Computed values

Task: estimate the PBEsol on r2SCAN geometries result for one impact of a neutral 25 eV Ar atom on H-saturated Si(111) (one H per top Si) after 5.2 nm⁻² of exchange, F replacing H (polar angle 0°, aim 0.1 Å from highest Si, trajectory clearing H at 1.5 Å above the top by 0.10 Å and Si at the top by 0.10 Å, T_slab = 0 K, at F_max on the projectile) (remark: not checked against measurements; one trajectory, not a mean).
Answer: potential energy relative to the slab at rest and the projectile at infinity 7.01 eV

Q: What does HSE06 on r2SCAN geometries give for one impact of a neutral 25 eV Ar atom on hydroxylated monoclinic HfO2(001), with 7.6 bridging OH per nm², after adding 7.6 HF per nm² (incident along the normal, aimed at a point 0.1 Å from the highest Hf atom, on a line that passes 0.70 Å from F at the top and 1.99 Å from H at the top, slab at 0 K, at the moment of the greatest force on the projectile) (remark: not checked against measurements; one trajectory, not a mean)?
A: The potential energy relative to the slab at rest and the projectile at infinity is 7.51 eV.

Q: What does RPBE on r2SCAN geometries give for one impact of a neutral 25 eV Ne atom on siloxane-terminated bare α-quartz SiO2(0001) (incident along the normal, aimed at a point 0.1 Å from the highest Si atom, on a line that passes 1.57 Å from O at the top and 1.51 Å from O 0.1 Å below the top, slab at 0 K, at the moment of the greatest force on the projectile) (remark: not checked against measurements; one trajectory, not a mean)?
A: The potential energy relative to the slab at rest and the projectile at infinity is 19.41 eV.